When orthorhombic SnCsI2Br in Pmmm, No. 47 (P21/m before relaxation) is calculated with PBEsol, the E − E(Pmmm) is -0.010 meV atom⁻¹. We ran PBEsol on triclinic Ca3SrSiGe in P1, No. 1 and found that its ΔE vs. Pm order is -0.229 meV atom⁻¹. We ran r2SCAN+D4 on monoclinic C7H8S in P21, No. 4 (+2.4% equibiaxial strain in (010)) and found that its volume per atom is 10.5 Å³ per atom. When tetragonal Ni5Co3Mn2 in P4/mmm, No. 123 is calculated with PBEsol, the volume per atom is 10.5 Å³ per atom. When MgRuO4 in I41/a is calculated with HSE06 (remark: doubtful: it includes the strain energy of another functional's geometry), the E_f is -1.30 eV per atom. When monoclinic Te2SeSO8 in Cm, No. 8 (+1% uniaxial deformation along [010]) is calculated with GW (G0W0 from r2SCAN), the calculated lowest direct bandgap is 4.667 eV. When orthorhombic NiCaF5 in Immm, No. 71 is calculated with SevenNet-0 (machine-learned potential) (remark: doubtful: it relaxed to a cell whose proportions differ from the given one's by over 8%), the bulk elastic modulus is 63 GPa. When orthorhombic PdCs2O2 in Immm, No. 71 (in the unit cell of Rb2PdO2) is calculated with r2SCANh, the calculated electronic band gap is 2.24 eV.